Computed values

clean Si(100) (p(2×2), buckled dimers), one impact of a neutral 35 eV Ar atom, incident perpendicular to a 0 K slab, targeted 0.1 Å from the uppermost Si atom, undeflected path passing 0.10 Å from a top Si atom and 1.82 Å from one 1.4 Å below the top / PBEsol on r2SCAN geometries (remark: not checked against measurements; one trajectory, not a mean) / post-impact energy of the relaxed slab and all species leaving it, kinetic energy excluded, with respect to the original slab and the isolated projectile: 3.24 eV
clean m-HfO₂(-111), one impact of a neutral 50 eV Ar atom, incident along the normal, on a line that passes 0.80 Å from O 1.2 Å below the top and 1.59 Å from Hf 1.2 Å below the top, slab at 0 K / RPBE on r2SCAN geometries (remark: not checked against measurements; one trajectory, not a mean) / lasting energy change (of the relaxed slab holding the Ar and whatever left it, at rest, over the untouched slab and the free projectile): 6.31 eV